tetragonal Al<sub>3</sub>Rh<sub>2</sub>Fe (101) surface (P4/mmm), slab thickness = 8.3 Å by v2-sregTM -> average DOS within approximately ±0.2 eV of the Fermi level 0.405 states/eV per atom, spin polarisation near the Fermi level -26.15 %, highest spin magnetic moment among all atomic sites 1.819 μ_B
monoclinic WTaS<sub>3</sub>Se (Cm) by r²SCAN+SOC -> average DOS within approximately ±0.2 eV of the Fermi level 0.433 states/eV per atom
tetragonal cobalt distannide (CoSn<sub>2</sub>) (I4/mcm), (100) surface plane, slab thickness = 12.6 Å by GAM -> average DOS within approximately ±0.2 eV of the Fermi level 0.714 states/eV per atom
orthorhombic In<sub>2</sub>Te (Cmcm) by SCAN+rVV10 -> average DOS within approximately ±0.2 eV of the Fermi level 0.371 states/eV per atom
tetragonal Pt<sub>4</sub>CaGe<sub>2</sub> (001) surface (P4<sub>2</sub>/mnm), slab thickness = 5.9 Å by DFT (r2SCAN) -> average DOS within approximately ±0.2 eV of the Fermi level 0.345 states/eV per atom
rhombohedral Cr<sub>6</sub>Ti<sub>7</sub> (10-11) surface (R-3m), slab thickness = 8.2 Å by DFT (r2SCAN) -> average DOS within approximately ±0.2 eV of the Fermi level 1.165 states/eV per atom
Heusler InAu<sub>2</sub>Th (110) surface, slab thickness = 7.5 Å by r²SCAN+SOC (remark: doubtful) -> average DOS within approximately ±0.2 eV of the Fermi level 0.601 states/eV per atom
tetragonal Sn<sub>3</sub>FeLa (I4mm) by hybrid DFT (HSE06) -> average DOS within approximately ±0.2 eV of the Fermi level 0.361 states/eV per atom
hexagonal Cu<sub>2</sub>NiCo<sub>3</sub> (11-20) surface (P-6m2), slab thickness = 4.9 Å by HISS (remark: doubtful: the cells may be in different spin or electronic states, so their differences needn't come from the stated change) -> average DOS within approximately ±0.2 eV of the Fermi level 0.284 states/eV per atom, spin polarisation near the Fermi level 3.54 %
orthorhombic MoW<sub>2</sub> (001) surface (Cmcm), slab thickness = 6.7 Å by DFT-PBEsol (remark: doubtful) -> average DOS within approximately ±0.2 eV of the Fermi level 0.878 states/eV per atom
orthorhombic Al<sub>2</sub>Ni<sub>3</sub> (Fdd2) by DFT (LDA) -> average DOS within approximately ±0.2 eV of the Fermi level 0.550 states/eV per atom
hexagonal PdLaMg (10-10) surface (P-62m), slab thickness = 13.2 Å by r²SCAN+SOC -> average DOS within approximately ±0.2 eV of the Fermi level 0.807 states/eV per atom